| formula | system | theory | remark | defect-induced increase in the s-electron population of the atom's sphere |
|---|---|---|---|---|
| amorphous Ga-Zn oxide (Ga:Zn = 1:1) | Zn atom (with a share of the trapped electrons; neighbours O at 1.94, 1.94 and 2.03 Å; nearest metal Ga at 2.36 Å; 5.75 Å from the defect) at interstitial H (charge -1; as a hydroxyl; nearest metals Ga at 2.4 Å, Zn at 2.5 Å, Zn at 2.5 Å, Ga at 2.8 Å and Ga at 3.0 Å) | r²SCAN | a learned potential made the glass; metals trap two of the electrons | 0.06 |
| a-Ga-Zn-O (cation ratio Ga:Zn = 5:1) | Ga atom (with a share of the trapped electrons; neighbours O at 1.85, 1.97 and 2.01 Å; nearest metal Ga at 2.51 Å; 1.44 Å from the defect) at an O vacancy (charge 0; the missing O was bonded to 3 Ga; nearest metals Ga at 1.3 Å, Ga at 1.4 Å, Ga at 3.0 Å, Ga at 3.2 Å and Ga at 3.5 Å) | r²SCAN | a learned potential made the glass; includes a lasting rearrangement of the glass | 0.09 |
| a-Ga-Zn-O (cation ratio Ga:Zn = 2:1) | Ga atom (with a share of the trapped electrons; neighbours O at 1.87, 1.89 and 1.94 Å; nearest metal Ga at 2.43 Å; 1.31 Å from the defect) at an O vacancy (charge 0; the missing O was bonded to 3 Ga; nearest metals Ga at 1.3 Å, Ga at 1.8 Å, Ga at 2.9 Å, Zn at 3.4 Å and Ga at 3.5 Å) | r²SCAN | a learned potential made the glass; includes a lasting rearrangement of the glass | 0.07 |